Computed values

Formula & Space group & System & Functional & Work function Φ [eV] \\
\hline
intermetallic CoPt$_{3}$Ni$_{2}$(110) surface & P4/mmm, #123 & 5.7 Å thin film & DFT-LDA & 5.47 \\
intermetallic Pd$_{2}$Ni$_{3}$(100) surface & C2/m, #12 & 7.4 Å thin film & GGA-PBE & 4.88 \\